Ba2Pt3Zn6 (P-62m)
functional: PBEsol
average volume per atom: 20.2 A^3/atom

EuFeO3 (Pnma)
functional: PBEsol
remark: not the ground state
magnetic moment: 1.90 μB/atom
lab value: saturation moment per atom 0.008 μB (orthoferrite, in a saturating field, weak ferromagnetic moment of canted antiferromagnet)

Bi1 La2 O8 Sb1 (I-4, no. 82)
functional: SevenNet-0 (machine-learned potential)
highest phonon frequency at q = 0 for the cell used in the calculation: 634.0 cm⁻¹

MgY4In3 (I4/mmm), (100) surface, 5.2 Å film
functional: PBEsol
theoretical VBM–CBM gap: 0.00 eV